Simulation summary

With r²SCAN+rVV10, we obtain for the band of the bend of CH bonded to two C and Hf (the 4th highest in wavenumber of 5 such; 2 modes per cell) at the reacting site after the step O-Hf(C5H5)(NMe2)(OH)* + H2O → O-Hf(C5H5)(OH)2* + HNMe2 (earlier: HfCp(NMe2)3 binds at O-H and loses NMe2 as HNMe2, then H2O replaces the grafted group's NMe2 with OH, releasing HNMe2) on α-cristobalite SiO$_2$(101) surface with 4.9 single silanol groups per nm² (1.6 nm² cell) (remark: not checked against measurements; the product may have lower forms) an I$_{IR}$ per cell (E ⊥ surface) of 0.3 km/mol.